Q: What does MACE-MPA-0 (machine-learned potential) give for the Mg-Y-Au compound MgY$_{2}$Au (P4/mmm)?
A: The B$_{0}$ is 53 GPa.

Q: What does PBEsol give for tantalum-site lead in tantalum silicide (TaSi$_{2}$) (P3$_{2}$12) (on 1 of 9 sublattice sites)?
A: The substitutional energy is 6.1 eV.

Task: estimate the r2SCAN+rVV10 result for the (11-20) face of zirconium oxide (Zr$_{2}$O) (P-3m1) (film 8.2 angstroms in thickness).
Answer: density of states within about 0.2 eV of the Fermi energy 0.559 states/eV per atom

Q: What does WC give for the (110) face of strontium copper germanide (Sr$_{3}$Cu$_{2}$Ge$_{3}$) (Cmcm) (film 7.9 angstroms in thickness) (remark: doubtful: it includes the strain energy of another functional's geometry)?
A: The surface energy is 0.9 J/m².

Task: estimate the r2SCAN+rVV10 result for a neutral titanium vacancy in Ti-Co-Al compound TiCoAl$_{4}$ (Amm2) (calculated in a cell of 36 atoms).
Answer: density of states within about 0.4 eV of the Fermi energy 0.498 states/eV per atom

Task: estimate the HSE06 result for Rh substituting for Ge in HfGeO4 (C2/c) (1 in 4).
Answer: calculated energy of the lowest unoccupied state relative to the highest occupied state 2.009 eV, M$_{tot}$ per cell 1 Bohr magnetons and maximum site-projected spin moment 0.693 Bohr magnetons

Task: estimate the HSE12s result for the (010) face of Sc$_{5}$Se$_{4}$S (Immm) (film 10.7 angstroms in thickness) (remark: doubtful: it includes the strain energy of another functional's geometry).
Answer: surface energy 0.4 J/m²

Q: What does HISS give for the (110) face of V$_{3}$PN (Cmcm) (film 8.8 angstroms in thickness)?
A: The calculated bandgap energy is 0.0 eV.
Experiment gives bulk V3PN (filled Re3B type, Cmcm) a band gap of 0 eV (a metal, no gap).

Q: What does r2SCAN+SOC give for the Ba-Pt-Al compound BaPt$_{2}$Al$_{2}$ (P4/nmm)?
A: The density of states within about 0.2 eV of the Fermi energy is 0.559 states/eV per atom.

Task: estimate the HSE03 result for the (11-20) surface of HfCu2 (P6/mmm) (10.6 Å film).
Answer: density of states within about 0.2 eV of the Fermi energy 0.602 states/eV per atom

Task: estimate the r2SCAN result for zirconium-site magnesium in zirconium sulfide (ZrS) (P4/nmm) (on 1 of 16 sublattice sites) (remark: doubtful).
Answer: substitutional energy 0.6 eV

Task: estimate the LDA result for manganese rhodium gold antimonide (Mn$_{4}$RhAu$_{3}$Sb$_{4}$) (P-43m).
Answer: density of states within about 0.4 eV of the Fermi energy 0.397 states/eV per atom, maximum site-projected spin moment 3.879 Bohr magnetons, magnetocrystalline anisotropy energy E$_{MCA}$ (positive favors an easy axis) 0.000 meV atom⁻¹, magneto-crystalline anisotropy energy (MAE) per volume (positive values favour an easy axis) 0.000 MJ/m³ and local orbital moment on the most magnetic species 0.040 Bohr magnetons

Task: estimate the PBEsol result for a (110)-cut slab of Ca-Zr-Pd compound Ca$_{4}$ZrPd$_{5}$ (~10 Å slab cut parallel to the {110} planes of the cubic parent structure).
Answer: work function Φ 3.2 eV

Task: estimate the r2SCAN result for the (100) surface of Y2PdGe2 (P4/mbm) (10.1 Å film).
Answer: density of states within about 0.2 eV of the Fermi energy 0.540 states/eV per atom

Q: What does HSE06 give for magnesium nickel boride (Mg$_{4}$NiB$_{15}$) (Cm) (pair in the middle configuration)?
A: The calculated energy of the lowest unoccupied state relative to the highest occupied state is 0.000 eV.

Q: What does GW (G0W0 from HSE06) give for BiSbSi$_{2}$O$_{7}$ (C2)?
A: The calculated bandgap energy is 4.1 eV.

Q: What does PBEsol+DMFT give for lanthanum cobalt nickel arsenide (LaCoNiAs$_{2}$) (Cmme)?
A: The maximum dynamically screened moment of a d shell in the paramagnetic state is 0.145 Bohr magnetons and the largest instantaneous d-shell magnetic moment is 1.385 Bohr magnetons.

Task: estimate the WC result for a neutral mercury vacancy (site 2 of 3) in chromium mercury oxide (CrHg$_{5}$O$_{6}$) (C2/c) (24-atom supercell, elemental reference states).
Answer: formation enthalpy 1.4 eV

Q: What does rVV10 give for a two-dimensional crystal of dehydroxylated pyrophyllite (Al$_{2}$Si$_{4}$O$_{11}$) (1-layer)?
A: The cleavage energy E$_{cl}$ is 0.3 J/m².

Task: estimate the HSE12s result for platinum nickel phosphide (Pt$_{6}$Ni$_{5}$P) (Immm).
Answer: density of states within about 0.4 eV of the Fermi energy 0.211 states/eV per atom, spin polarisation near the Fermi level -12.81 % and maximum site-projected spin moment 1.597 Bohr magnetons

Q: What does r2SCAN give for a neutral Li interstitial in NaYO2 (C2/c) (32-atom cell, from the pure elements)?
A: The formation enthalpy is 2.8 eV.

Q: What does PBEsol give for F substituting for O in Ti6NO (R-3) (1 in 4)?
A: The density of states within about 0.4 eV of the Fermi energy is 0.727 states/eV per atom.

Q: What does BLYP give for the (100) face of Hf-Al compound Hf$_{2}$Al (I4/mcm) (film 6.8 angstroms in thickness) (remark: doubtful: it includes the strain energy of another functional's geometry)?
A: The surface energy is 1.6 J/m².

Q: What does N12 give for P substituting for O in AgBO2 (I-42d) (1 in 16) (remark: doubtful: the moment doesn't fit the electron count, so bands are partly filled on this k-mesh)?
A: The calculated largest energy gap near the Fermi level is 1.089 eV and the calculated energy of the lowest unoccupied state relative to the highest occupied state is 0.000 eV.

Q: What does HSE06 give for Sb substituting for Se (next to 1 Mo and 2 Ti) in TiMo3Se3Te5 (P1) (1 in 6) (remark: doubtful: it includes the strain energy of another functional's geometry)?
A: The substitutional energy is 2.3 eV.

Task: estimate the optPBE-vdW result for a neutral Ar interstitial in Ba2CuSi2O7 (C2/c) (24-atom cell).
Answer: M$_{tot}$ per cell 2 Bohr magnetons and maximum site-projected spin moment 0.600 Bohr magnetons

Q: What does GAM give for the (100) face of AuCd-type PtNb (film 9.2 angstroms in thickness)?
A: The density of states within about 0.2 eV of the Fermi energy is 1.118 states/eV per atom.

Task: estimate the r2SCAN result for the (010) face of In$_{5}$P$_{2}$Sb$_{3}$ (Immm) (film 5.8 angstroms in thickness).
Answer: surface energy 0.3 J/m²

Q: What does PBEsol give for the (100) face of barium arsenide (Ba$_{2}$As) (I4/mmm) (film 12.3 angstroms in thickness)?
A: The average nearest-neighbor distance is 3.298 Å, the extent of the slab's atomic coordinates along the surface normal is 11.11 Å and the smallest interatomic separation is 3.102 Å.

Task: estimate the PBEsol result for the (100) face of Ir-Rh-Al compound Ir$_{3}$RhAl$_{4}$ (I4/mmm) (film 6.3 angstroms in thickness).
Answer: work function Φ 5.0 eV

Task: estimate the r2SCAN+D3(BJ)-ATM result for phosphorus-site tin (site 3 of 4) in In$_{2}$NP (P3m1) (25% Sn-doped).
Answer: calculated energy of the lowest unoccupied state relative to the highest occupied state 0.000 eV

Q: What does HSE06 give for a neutral tellurium-on-lead antisite defect (site 5 of 6) in Cd$_{2}$Pb$_{6}$SeTe$_{7}$ (Pm) (32-atom supercell, elemental reference states) (remark: doubtful: it includes the strain energy of another functional's geometry)?
A: The formation enthalpy is 1.5 eV.